{"formula": "hexagonal Pb₃La₅Sb", "sg": "P6₃/mcm", "xc": "DFT-r2SCAN", "resistivity times mean free path along worst axis [×10⁻¹⁶ Ω m²]": 193}
{"formula": "Ag2In8Ga3", "sg": "Cmmm", "xc": "DFT-r2SCAN", "resistivity times mean free path along worst axis [×10⁻¹⁶ Ω m²]": 15.2}
{"formula": "tetragonal IrCr₄V₅", "sg": "P4/mmm", "xc": "DFT-r2SCAN", "resistivity times mean free path along worst axis [×10⁻¹⁶ Ω m²]": 22.9, "spin polarisation of current [%]": -19}
{"formula": "CrNi2Ir", "sg": "I-4m2", "xc": "DFT-r2SCAN", "resistivity times mean free path along worst axis [×10⁻¹⁶ Ω m²]": 25.1}
{"formula": "trigonal Ga₂Au₂MgSc", "sg": "P3̄m1", "xc": "DFT-r2SCAN", "resistivity times mean free path along worst axis [×10⁻¹⁶ Ω m²]": 15.5}
{"formula": "tetragonal Au₂RhLa", "sg": "I4/mmm", "xc": "DFT-r2SCAN", "resistivity times mean free path along worst axis [×10⁻¹⁶ Ω m²]": 27.2}
{"formula": "orthorhombic Ru₆Sc₅Sb", "sg": "Immm", "xc": "DFT-r2SCAN", "resistivity times mean free path along worst axis [×10⁻¹⁶ Ω m²]": 23.4}
{"formula": "tetragonal AlGa₂Cu₉", "sg": "P4/mmm", "xc": "DFT-r2SCAN", "resistivity times mean free path along worst axis [×10⁻¹⁶ Ω m²]": 7.96}
{"formula": "Ti2Co2Sn", "sg": "Cmmm", "xc": "DFT-r2SCAN", "resistivity times mean free path along worst axis [×10⁻¹⁶ Ω m²]": 37.5}
{"formula": "rhombohedral SrBa₄", "sg": "R3̄m", "xc": "DFT-r2SCAN", "resistivity times mean free path along worst axis [×10⁻¹⁶ Ω m²]": 54.2, "spin polarisation of current [%]": 19}
{"formula": "rhombohedral Y₈Si₃SeS₄", "sg": "R3̄m", "xc": "DFT-r2SCAN", "resistivity times mean free path along worst axis [×10⁻¹⁶ Ω m²]": 27.7}
{"formula": "tetragonal IrCrTi₂", "sg": "P4/mmm", "xc": "DFT-r2SCAN", "resistivity times mean free path along worst axis [×10⁻¹⁶ Ω m²]": 14.3, "spin polarisation of current [%]": -41}
{"formula": "rhombohedral NiCa", "sg": "R3̄m", "xc": "r2SCAN+rVV10", "resistivity times mean free path along worst axis [×10⁻¹⁶ Ω m²]": 27.6, "spin polarisation of current [%]": -20}
{"formula": "MgZnGa", "sg": "C2/m", "xc": "DFT-r2SCAN", "resistivity times mean free path along worst axis [×10⁻¹⁶ Ω m²]": 13.1}
{"formula": "tetragonal In₄Ba₉H", "sg": "I4/m", "xc": "DFT-r2SCAN", "resistivity times mean free path along worst axis [×10⁻¹⁶ Ω m²]": 43.9, "spin polarisation of current [%]": -7}
{"formula": "orthorhombic CoHfB₄", "sg": "Pbam", "xc": "DFT-r2SCAN", "resistivity times mean free path along worst axis [×10⁻¹⁶ Ω m²]": 31.8}
{"formula": "tetragonal NiTa₄Ge", "sg": "I422", "xc": "DFT-r2SCAN", "resistivity times mean free path along worst axis [×10⁻¹⁶ Ω m²]": 38.5}
{"formula": "LaMg2InSn", "sg": "I4mm", "xc": "DFT-r2SCAN", "resistivity times mean free path along worst axis [×10⁻¹⁶ Ω m²]": 25.8}
{"formula": "monoclinic MgY₂La₈", "sg": "C2/m", "xc": "DFT-r2SCAN", "resistivity times mean free path along worst axis [×10⁻¹⁶ Ω m²]": 27.8}
{"formula": "tetragonal GaRu₂", "sg": "I4/mmm", "xc": "DFT-r2SCAN", "resistivity times mean free path along worst axis [×10⁻¹⁶ Ω m²]": 13.2}
{"formula": "tetragonal ZnNi₉As₂", "sg": "I4/mmm", "xc": "DFT-r2SCAN", "resistivity times mean free path along worst axis [×10⁻¹⁶ Ω m²]": 35.0}
{"formula": "monoclinic AlGe", "sg": "Cm", "xc": "DFT-r2SCAN", "resistivity times mean free path along worst axis [×10⁻¹⁶ Ω m²]": 193}
{"formula": "orthorhombic Al₃AgSc₄", "sg": "Pmmm", "xc": "DFT-r2SCAN", "resistivity times mean free path along worst axis [×10⁻¹⁶ Ω m²]": 22.7}
{"formula": "tetragonal CrZrB", "sg": "P4/nmm", "xc": "DFT-r2SCAN", "resistivity times mean free path along worst axis [×10⁻¹⁶ Ω m²]": 27.8}